Calculations on gaseous SbCl3(py)⁺ (doublet, cation of: trichloro(pyridine)antimony) with ωB97X-D3(BJ) yield a shortest Sb–Cl bond length (central atom to ligand) of 2.271 Å, a longest Sb–Cl distance from the central atom to a ligand of 2.367 Å, a Sb–N separation of 2.143 Å, a smallest Cl–Sb–Cl bond angle of 102 deg, a maximum Cl-Sb-Cl angle of 155 deg and a smallest Cl–Sb–N valence angle of 90 deg.

With ωB97X-D3(BJ), we obtain for gaseous SbCl2(OiPr)⁻ (doublet, anion of: dichloro(isopropoxo)antimony) a shortest Sb–Cl bond length (central atom to ligand) of 2.585 Å, a longest Sb–Cl distance from the central atom to a ligand of 2.615 Å, a Sb–O separation of 1.962 Å, a Cl–Sb–Cl valence angle of 171 deg, a smallest Cl–Sb–O valence angle of 88 deg and a maximum Cl-Sb-O angle of 89 deg.